Calculated properties

Calculations on a Pb(100) contact on AgLaOS(001) with r²SCAN+rVV10 with HSE06 band edges (remark: this method failed a lab check: a barrier's change between two metals on one substrate) yield a Schottky barrier height for electrons of 1.44 eV and a Schottky barrier height for holes of 0.954 eV.